Simulation summary

DFT-r2SCAN gives niobium nickel zinc antimonide (NbNi5Zn2Sb2) in I4/mmm a heat of formation of -0.2 eV/atom.
DFT-r2SCAN predicts that sodium rhenium nitride (NaReN2) in R3m has a heat of formation of -0.5 eV/atom.
DFT-r2SCAN gives Zr7N9 in Immm a heat of formation of -1.7 eV/atom.
r²SCAN+rVV10 gives potassium scandium telluride (K3Sc4Te8) in R-3m a heat of formation of -1.4 eV/atom.
DFT-r2SCAN predicts that cesium scandium thorium telluride (CsSc2ThTe2) in P4mm has a heat of formation of -0.9 eV/atom.
r²SCAN+rVV10 gives Bi16O7SF32 in P1 a heat of formation of -2.3 eV/atom.
DFT-r2SCAN predicts that cobalt zinc nitride (Co3ZnN) in Pm-3m (non-spin-polarized) has a heat of formation of 0.1 eV/atom.
DFT-r2SCAN gives PbGe12Si11O48 in P1 a heat of formation of -2.3 eV/atom.
HSEsol gives Cs11LiPd6I12Cl24 in P1 a heat of formation of -1.2 eV/atom.
DFT-r2SCAN gives yttrium hafnium antimonide (YHf3Sb2) in P4/nmm a heat of formation of -0.7 eV/atom.
DFT-r2SCAN gives RbHf4N5 in R3m a heat of formation of -1.7 eV/atom.
DFT-r2SCAN gives HgCd3O4 in Pmn21 a heat of formation of -0.9 eV/atom.